HSE06 run on monoclinic hafnium(IV) oxide (#14), C on the O site (CO), O site type: 3 × Hf at mean 2.08 Å, spin polarization 1 μB at q = +5 and 0 μB at q = +4 (remark: it has rearranged away from the named sites; one charge is never the lowest (negative U); one vibration describes it poorly; the host also self-traps holes; such barriers missed their lab check, and real ones can be far lower) finished: classical capture barrier from the configuration-coordinate curves (hole capture at charge +4) = 0.71 eV
HISS run on β-trisilicon tetranitride, As on the Si site (AsSi), spin magnetic moments of 1 and 0 μB in charge states 0 and -1, respectively, metastable in charge state 0 (remark: it has rearranged away from the named sites; one charge is never the lowest (negative U); from an extrapolated curve; such barriers missed their lab check, and real ones can be far lower) finished: classical capture barrier from the configuration-coordinate curves (hole capture at charge -1) = 0.48 eV